- AlBP2 (space group P-4m2), -1% biaxial strain in the (001) plane: PET-OMAD-S (machine-learned potential) energy relative to the unstrained cell 1.795 meV/atom, mean in-plane stress, positive in tension -1.887 GPa
- AlGaAsSb (space group Pmm2, orthorhombic), (001) biaxial strain, ε_∥ = -2.4%, ε_⊥ = 0: rSCAN energy relative to the unstrained cell 14.29 meV/atom, mean in-plane stress, positive in tension -3.765 GPa